First-principles data

CoSi2 [Fm-3m, No. 225], CaF2-type, uniaxial tensile stress along [111] superimposed on a fixed hydrostatic pressure of 4 GPa, other stresses relaxed, stress and strain measured from the pressurized state | r²SCAN (remark: the structure may change to another form before the highest stress) | distance between the Si-Si neighbours that the load stretches most (at 22.5% tensile strain) 3.069 Å
Si [Fd-3m], ordered alloy with Ge on 1 of 16 Si sites, neutral Si15Ge cell of symmetry F-43m, in tension along [111], other stresses relaxed | r²SCAN | distance between the Si-Si neighbours that the load stretches most (at 12.5% tensile strain) 2.615 Å | distance between the Si-Si neighbours that the load stretches most (at 15% tensile strain) 2.688 Å | distance between the Si-Si neighbours that the load stretches most (at 17.5% tensile strain) 2.762 Å | distance between the Si-Si neighbours that the load stretches most (at 20% tensile strain) 2.853 Å | distance between the Si-Si neighbours that the load stretches most (at 22.5% tensile strain) 2.954 Å
TiSi2 [Fddd], C54 structure, axes b < a < c, in compression along [010], other stresses relaxed | r²SCAN (remark: past the first instability in r2SCAN) | distance between the Si-Si neighbours that the load stretches most (at 14% compressive strain) 2.839 Å | distance between the Si-Si neighbours that the load stretches most (at 14.6% compressive strain) 2.862 Å | distance between the Si-Si neighbours that the load stretches most (at 15.3% compressive strain) 2.889 Å | distance between the Si-Si neighbours that the load stretches most (at 15.6% compressive strain) 2.908 Å | distance between the Si-Si neighbours that the load stretches most (at 16% compressive strain) 2.932 Å